Br adsorbed on clean Mo(211), coverage 12.4 nm⁻² (0.97 nm² surface cell) was studied in r2SCAN+rVV10 (remark: a rebuilt layer, which a real surface needn't reach; from a provisional projection; r2SCAN+rVV10's magnetism here may be an artefact), where its ⟨ICOHP⟩ of intact Mo–Mo back bonds, before modification, surface Mo sites taking up 1 added Br equals -2.19 eV and its final-state average ICOHP of the unbroken back bonds to Mo of surface Mo atoms having 1 added Br neighbors equals -2.15 eV.